r2SCAN+rVV10 run on PbGa2S4 [#79] finished: pressure dependence of the mean index of refraction d⟨n⟩/dP = 42.52 10⁻³ per GPa, max. stress optical coefficient (SOC) = 29.17 per TPa, maximum acousto-optic figure of merit M_2 for longitudinal waves = 87.9 10⁻¹⁵ s³/kg, Brillouin figure (n⁷p²/ρv)_max = 2826.3 10⁻⁹ m² s/kg
r2SCAN+rVV10 run on CsICl2 [#166] finished: pressure dependence of the mean index of refraction d⟨n⟩/dP = 49.10 10⁻³ per GPa, max. stress optical coefficient (SOC) = 33.3 per TPa, maximum acousto-optic figure of merit M_2 for longitudinal waves = 71.12 10⁻¹⁵ s³/kg, Brillouin figure (n⁷p²/ρv)_max = 925.4 10⁻⁹ m² s/kg
r2SCAN+rVV10 run on Tl2TeO3 [#14] finished: pressure dependence of the mean index of refraction d⟨n⟩/dP = 71.39 10⁻³ per GPa, max. stress optical coefficient (SOC) = 69.92 per TPa, maximum acousto-optic figure of merit M_2 for longitudinal waves = 244 10⁻¹⁵ s³/kg, Brillouin figure (n⁷p²/ρv)_max = 1334.9 10⁻⁹ m² s/kg
r2SCAN+rVV10 run on Li3PH2 [#26] finished: pressure dependence of the mean index of refraction d⟨n⟩/dP = 30.63 10⁻³ per GPa, max. stress optical coefficient (SOC) = 17.78 per TPa, maximum acousto-optic figure of merit M_2 for longitudinal waves = 23.54 10⁻¹⁵ s³/kg, Brillouin figure (n⁷p²/ρv)_max = 3011 10⁻⁹ m² s/kg
r2SCAN+rVV10 run on Rb2CrO4 [#62] finished: pressure dependence of the mean index of refraction d⟨n⟩/dP = 17.43 10⁻³ per GPa, max. stress optical coefficient (SOC) = 5.9 per TPa, maximum acousto-optic figure of merit M_2 for longitudinal waves = 8.97 10⁻¹⁵ s³/kg, Brillouin figure (n⁷p²/ρv)_max = 156 10⁻⁹ m² s/kg
r²SCAN run on K3Cu3P2 [R-3m] finished: pressure dependence of the mean index of refraction d⟨n⟩/dP = 44.58 10⁻³ per GPa, max. stress optical coefficient (SOC) = 105.05 per TPa, maximum acousto-optic figure of merit M_2 for longitudinal waves = 168.29 10⁻¹⁵ s³/kg, Brillouin figure (n⁷p²/ρv)_max = 1649.3 10⁻⁹ m² s/kg
r2SCAN+rVV10 run on B1 BaTe finished: pressure dependence of the mean index of refraction d⟨n⟩/dP = 22.56 10⁻³ per GPa, max. stress optical coefficient (SOC) = 21.33 per TPa, maximum acousto-optic figure of merit M_2 for longitudinal waves = 28.1 10⁻¹⁵ s³/kg, Brillouin figure (n⁷p²/ρv)_max = 690.3 10⁻⁹ m² s/kg
r2SCAN+rVV10 run on K4Ti3S14 [#15] finished: pressure dependence of the mean index of refraction d⟨n⟩/dP = 60.09 10⁻³ per GPa, max. stress optical coefficient (SOC) = 42.8 per TPa, maximum acousto-optic figure of merit M_2 for longitudinal waves = 90.35 10⁻¹⁵ s³/kg, Brillouin figure (n⁷p²/ρv)_max = 3531.4 10⁻⁹ m² s/kg
r2SCAN+rVV10 run on PtF4 [#43] finished: pressure dependence of the mean index of refraction d⟨n⟩/dP = 16.28 10⁻³ per GPa, max. stress optical coefficient (SOC) = 25.28 per TPa, maximum acousto-optic figure of merit M_2 for longitudinal waves = 30.84 10⁻¹⁵ s³/kg, Brillouin figure (n⁷p²/ρv)_max = 420 10⁻⁹ m² s/kg
r2SCAN+rVV10 run on wurtzite LiI finished: pressure dependence of the mean index of refraction d⟨n⟩/dP = 28.04 10⁻³ per GPa, max. stress optical coefficient (SOC) = 13.37 per TPa, maximum acousto-optic figure of merit M_2 for longitudinal waves = 20.9 10⁻¹⁵ s³/kg, Brillouin figure (n⁷p²/ρv)_max = 204.5 10⁻⁹ m² s/kg
r2SCAN+rVV10 run on PbZnVO4(OH) [#19] finished: pressure dependence of the mean index of refraction d⟨n⟩/dP = 8.39 10⁻³ per GPa, max. stress optical coefficient (SOC) = 8.89 per TPa, maximum acousto-optic figure of merit M_2 for longitudinal waves = 11.7 10⁻¹⁵ s³/kg, Brillouin figure (n⁷p²/ρv)_max = 514.8 10⁻⁹ m² s/kg
r2SCAN+rVV10 run on Cs2AuN3 [P4/mbm] finished: pressure dependence of the mean index of refraction d⟨n⟩/dP = 41.74 10⁻³ per GPa, max. stress optical coefficient (SOC) = 19.76 per TPa, maximum acousto-optic figure of merit M_2 for longitudinal waves = 60.79 10⁻¹⁵ s³/kg, Brillouin figure (n⁷p²/ρv)_max = 525 10⁻⁹ m² s/kg
r²SCAN run on SrZnAsF [#129] finished: pressure dependence of the mean index of refraction d⟨n⟩/dP = -3.86 10⁻³ per GPa, max. stress optical coefficient (SOC) = 31.7 per TPa, maximum acousto-optic figure of merit M_2 for longitudinal waves = 23.74 10⁻¹⁵ s³/kg
r²SCAN run on LiBiF6 [#148] finished: pressure dependence of the mean index of refraction d⟨n⟩/dP = 25.10 10⁻³ per GPa, max. stress optical coefficient (SOC) = 4.71 per TPa, maximum acousto-optic figure of merit M_2 for longitudinal waves = 11.3 10⁻¹⁵ s³/kg
r2SCAN+rVV10 run on NaZnPS4 [#82] finished: pressure dependence of the mean index of refraction d⟨n⟩/dP = 18.90 10⁻³ per GPa, maximum acousto-optic figure of merit M_2 for longitudinal waves = 26.09 10⁻¹⁵ s³/kg, Brillouin figure (n⁷p²/ρv)_max = 748.6 10⁻⁹ m² s/kg
r²SCAN run on Ca2MgN2 [#60] finished: pressure dependence of the mean index of refraction d⟨n⟩/dP = -5.29 10⁻³ per GPa, max. stress optical coefficient (SOC) = 4.96 per TPa, maximum acousto-optic figure of merit M_2 for longitudinal waves = 1.98 10⁻¹⁵ s³/kg, Brillouin figure (n⁷p²/ρv)_max = 228.8 10⁻⁹ m² s/kg